Calculations on Co2Ti3Si3 (Cmcm) with HSE06 yield a density of states within about 0.4 eV of the Fermi level of 0.479 states/eV per atom.
With LDA, we obtain for the Zn(Ni) defect (site 3 of 5) in BiSn3Ni12 (P4/mmm) (8.33% Zn) a density of states within about 0.4 eV of the Fermi level of 0.675 states/eV per atom.
Calculations on In3Zr5 (P63/mcm) with TPSS yield a density of states within about 0.4 eV of the Fermi level of 1.064 states/eV per atom.
Calculations on the W(Cr) defect in PtCr4Mo (F-43m) (1 in 16) with HSE06 (remark: doubtful: the cell isn't fully relaxed) yield a density of states within about 0.4 eV of the Fermi level of 0.658 states/eV per atom.
With r2SCAN, we obtain for As substituting for Fe (next to 8 Fe) in Fe3Al (Fm-3m) (1 in 24) a density of states within about 0.4 eV of the Fermi level of 0.747 states/eV per atom, a spin polarisation near the Fermi level of -56.47 %, a net spin moment of the cell of 56.29 μB and a largest spin moment on one atom of 2.704 μB.
Calculations on the Sn(In) defect (site 8 of 8) in GaIn4Mg2 (P1) (1 in 16) with PBEsol yield a density of states within about 0.4 eV of the Fermi level of 0.405 states/eV per atom.
With PBEsol, we obtain for the neutral V(Ca) defect in Cu4PdCa2Ge3 (P-4m2) (30-atom cell) a density of states within about 0.4 eV of the Fermi level of 0.421 states/eV per atom.
Calculations on FeKAs (P4/nmm) with vdW-DF2 yield a density of states within about 0.4 eV of the Fermi level of 0.822 states/eV per atom, a spin polarisation near the Fermi level of -36.94 % and a largest spin moment on one atom of 0.544 μB.
Calculations on the neutral V(Mo) defect in PtIr3Mo2W2 (Pmm2) (32-atom cell) with r2SCAN yield a density of states within about 0.4 eV of the Fermi level of 0.669 states/eV per atom.
Calculations on the neutral Co(Ni) defect (site 4 of 5) in Ni5Co3 (Pmm2) (32-atom cell) with LDA yield a density of states within about 0.4 eV of the Fermi level of 1.265 states/eV per atom, a spin polarisation near the Fermi level of -61.56 %, a net spin moment of the cell of 32.96 μB and a largest spin moment on one atom of 1.636 μB.
With HSE06, we obtain for the Sn(Mg) defect (site 2 of 3) in InMg7 (P-6m2) (1.59% Sn) a density of states within about 0.4 eV of the Fermi level of 0.357 states/eV per atom.
Calculations on the Mo(V) defect in Ga4V2Mg (I4/mmm) (1 in 8) with r2SCAN (remark: doubtful: the cells may be in different spin or electronic states, so their differences needn't come from the stated change) yield a density of states within about 0.4 eV of the Fermi level of 0.246 states/eV per atom.